{"formula": "monoclinic HfO2", "sg": "P21/c, monoclinic", "case": "(C_O + La_Hf) complex, charge -2, spin 1/2, on the O site with 4 Hf at a mean 2.20 Å, about C1 symmetry, nucleus: Hf with 6 O at 2.05 to 2.34 Å and 1 C at 2.15 Å, 2.15 Å from the atom with the most spin", "xc": "r2SCAN on HSE06 geometries", "remark": "the isotropic part lacks core polarization", "isotropic ¹⁷⁷Hf hyperfine coupling a [MHz]": -23.1, "axial ¹⁷⁷Hf hyperfine coupling b (A∥ = a + 2b) [MHz]": 1.85}